interstitial H in amorphous Sn-Zn oxide (Sn:Zn = 1:2), 154-atom sample no. 6, Fermi level at the conduction band minimum, against ½H2 by r2SCAN meta-GGA (remark: a learned potential made the glass; the activation energy is too high, to judge by measurements on In-Ga-Zn oxides) => formation plus migration energy for long-range diffusion, from the lowest-energy site, charge state +1 0.07 eV
interstitial H in amorphous In2O3 (in cells of 150 atoms), 150-atom sample no. 4, Fermi level at the conduction band minimum, against ½H2 by r2SCAN meta-GGA (remark: a learned potential made the glass; the activation energy is too high, to judge by measurements on In-Ga-Zn oxides) => formation plus migration energy for long-range diffusion, from the lowest-energy site, charge state +1 -0.48 eV
interstitial H in a non-crystalline In-Hf-Zn mixed oxide (In:Hf:Zn = 3:1:2 by moles of metal), Δμ = 0 relative to ½H2, E_F = CBM, sample 6 with 145 atoms by r2SCAN meta-GGA (remark: a learned potential made the glass; the activation energy is too high, to judge by measurements on In-Ga-Zn oxides; corrected for the glass's own relaxation) => formation plus migration energy for long-range diffusion, from the lowest-energy site, charge state +1 0.31 eV
interstitial hydrogen in low-density amorphous InGaZnO4 (5.53 g/cm³), Δμ = 0 relative to ½H2, E_F = CBM, sample 4 with 168 atoms by r2SCAN meta-GGA (remark: a learned potential made the glass; the activation energy is too high, to judge by measurements; corrected for the glass's own relaxation) => formation plus migration energy for long-range diffusion, from the lowest-energy site, charge state +1 0.10 eV